Calculations on a (11-20)-oriented Al2Cu3Pt2 surface (R3m) (6.9 Å film) with r2SCAN meta-GGA yield a mean distance to the nearest neighbour of 2.511 Å, a distance between the film's outermost nuclei of 5.924 Å and a shortest distance between two atoms of 2.423 Å.
Calculations on Al2Pt3Ca (P6/mmm) with vdW-DF2 yield a shear modulus (Hill average) of 51.78 GPa, a Young's modulus (Hill average) of 134.2 GPa, an elastic constant C11 of 170.3 GPa, an elastic constant C12 of 59.11 GPa, an elastic constant C13 of 82.50 GPa and an elastic constant C33 of 208.7 GPa.
With r²SCAN+SOC, we obtain for Yb incorporated on the Ca sublattice (site 1 of 2) in GaInCa2N2 (P4mm) (1 in 8) (remark: doubtful: it includes the strain energy of another functional's geometry) a substitution energy of -0.9 eV.
Calculations on a (10-10)-oriented Zn6TiSc2 surface (P6/mmm) (6.4 Å film) with r2SCAN meta-GGA yield a surface energy of 1.6 J/m2.
With SevenNet-0 (machine-learned potential), we obtain for a (1 0 0)-oriented Ba2Ca2SbBiS surface (I4mm) (10.4 Å film) a surface energy of 0.3 J/m2.
With HSE12, we obtain for Sc incorporated on the Nb sublattice in Nb3Te4 (P63/m) (16.7% Sc) a density of states within about 0.4 eV of the Fermi level of 0.251 states/eV per atom.
Calculations on a neutral Zr-on-Hf antisite in HfZr3N2 (P-3m1) (36-atom cell, from the pure elements) with HSE06 hybrid DFT (remark: doubtful: it includes the strain energy of another functional's geometry) yield a defect formation energy of 0.0 eV.
Calculations on the (101) surface of SrSc2In3 (P4/mmm) (3.5 Å film) with DFT (PBEsol) yield a density of states within about 0.2 eV of the Fermi level of 1.527 states/eV per atom.
Calculations on Ir incorporated on the Cu sublattice in CuPN2 (I-42d) (1 in 10) with DD-r²SCANH (remark: doubtful) yield a computed widest gap near the Fermi level of 1.921 eV.
Calculations on Ge incorporated on the Pt sublattice in L12 Pt3Cr (Pm-3m) (8.33% Ge) with DFT (PBEsol) yield a density of states within about 0.4 eV of the Fermi level of 0.865 states/eV per atom, a spin polarisation near the Fermi level of 71.94 %, a net spin moment of the cell of 12.46 μB and a largest spin moment on one atom of 2.916 μB.
With DFT (PBEsol), we obtain for PtRhCa6 (Amm2) a density of states within about 0.4 eV of the Fermi level of 0.577 states/eV per atom.
Calculations on a (0 1 0)-oriented HgMgS2 surface (Pmc21) (14.0 Å film) with HSE06 hybrid DFT yield a computed band gap of 2.4 eV.
With r2SCAN meta-GGA, we obtain for In4PAsSb2 (P3m1) a volume of 31 Å³/atom.
With r2SCAN meta-GGA, we obtain for Pb incorporated on the Pt sublattice in pyrite-type PtN2 (1 in 16) a lattice constant a of 4.854 Å, a mean distance from the doped site to its 6 nearest neighbours of 2.221 Å and a change in volume per atom of 2.103 %.
With r²SCAN+rVV10, we obtain for TiCsTeSe (Cc) (remark: doubtful) a hole mass (harmonic mean over directions) of 3.900 m_e.
Calculations on a (0 1 0)-oriented double perovskite RhLa2MgO6 surface (5.6 Å film) with HSE06 hybrid DFT (remark: doubtful: this k-mesh is coarse for a metal) yield an ionization energy of 6.0 eV.
With MACE-MPA-0+D3(BJ) (machine-learned potential), we obtain for MoKCs2Br3Cl3 (Fmm2) (remark: doubtful: the cell and its end members may not have kept one structure) an energy of mixing from Cs2KMoBr6 and Cs2KMoCl6 in the Fm-3m structure of -0.400 meV/atom.
Calculations on Cd substituting for Ta (6-fold site) in Ta3B2 (P4/mbm) (1 in 24) with r²SCAN-L (remark: doubtful: it includes the strain energy of another functional's geometry) yield a substitution energy of 4.7 eV.
Calculations on NiCoLa2O5 (P-1) with HSE06 hybrid DFT yield a volume of 13 Å³/atom.
With rev-vdW-DF2, we obtain for a sheet of Pb2CdO2Cl2 (C2/m) (1 layer) a cleavage energy of 0.3 J/m2.
Calculations on Pt4Co3WMo (Cm) with DFT (PBEsol) yield a density of states within about 0.4 eV of the Fermi level of 0.898 states/eV per atom, a spin polarisation near the Fermi level of -37.75 %, a shear modulus (Hill average) of 134.6 GPa, a Young's modulus (Hill average) of 348.6 GPa, a highest zone-centre vibration of the computed cell of 244.0 cm⁻¹ and a largest spin moment on one atom of 1.237 μB.
Calculations on a sheet of SnW2Te4Se2 with HSEsol yield a computed band gap of 0.0 eV.
Calculations on a neutral Ga-on-Au antisite in ZrAuGaSn (Pmmm) (32-atom cell, from the pure elements) with optB86b-vdW (remark: doubtful: it includes the strain energy of another functional's geometry) yield a defect formation energy of 0.3 eV.
With WC, we obtain for a (1 1 0)-oriented TiSc2As3 surface (I4/mmm) (10.6 Å film) (remark: doubtful: it includes the strain energy of another functional's geometry) a surface energy of 0.7 J/m2.